Calculated properties

Crystal & Symmetry & Method & RPA heat of formation per unit mass [kJ/g] \\
\hline
Fe₇Ir & Im-3m, #229 & derived from the RPA on formation and cohesion (on r²SCAN's orbitals) & 0.187 \\
V₅Se₂S₆ & C2/m, #12 & derived from the RPA on formation and cohesion (on r²SCAN's orbitals) & 2.100 \\
Nb3AlC2 & P63/mmc & derived from the RPA on formation and cohesion (on r²SCAN's orbitals) & 1.150 \\
Fe₉Co₇ & Pm-3m, #221 & derived from the RPA on formation and cohesion (on r²SCAN's orbitals) & 0.176 \\
YTcI & R-3m & derived from the RPA on formation and cohesion (on r²SCAN's orbitals) & 0.749 \\